DFT results

According to HSE06 hybrid DFT, Mg2Al2Se3S2 (P-3m1, trigonal) has a theoretical least direct gap of 2.39 eV, a theoretical band gap with spin-orbit coupling of 2.25 eV and a theoretical least direct gap with spin-orbit coupling of 2.25 eV.
According to r2SCAN+rVV10, Fr2CeAg2Te4 (C2/m) has a theoretical least direct gap of 0.27 eV, a theoretical band gap with spin-orbit coupling of 0.13 eV and a theoretical least direct gap with spin-orbit coupling of 0.23 eV.
According to HSE06 hybrid DFT, K2SrVB5O12 (P21, monoclinic) has a theoretical least direct gap of 5.70 eV and a theoretical band gap with spin-orbit coupling of 5.69 eV.
At the HSE06 hybrid DFT level, AgCuF3 (P63/mmc, hexagonal) shows a theoretical least direct gap of 2.83 eV.